DFT results

ωB97X-D3(BJ) gives gaseous WCl3Br2⁻ (triplet, anion of: dibromotrichlorotungsten) a W–Cl distance (center to ligand) of 2.278 angstrom, a W–Br distance (center to ligand) of 2.532 angstrom, a ∠Br–W–Br of 180 deg, a Br–W–Cl valence angle of 90 deg and a ∠Cl–W–Cl of 120 deg.
CCSD(T)//PBE0-D3(BJ) gives the gas-phase reaction PdCp(allyl) + H2O → Pd(allyl)(OH) + CpH (remark: not checked against measurements) an enthalpy of reaction at 298 K of 138.6 kJ/mol.